Simulation summary

Calculations on Ag2Pb3Se4 (silver lead selenide) (R-3m) with HSE06 hybrid DFT yield a calculated Eg^dir of 0.95 eV and a calculated band gap with SOC of 0.54 eV.